Simulation summary

r2SCAN gives Hf2CoIr (Fm-3m) an elastic modulus c$_{11}$ of 264 GPa, an elastic modulus c$_{12}$ of 145 GPa and an elastic modulus c$_{44}$ of 83.2 GPa.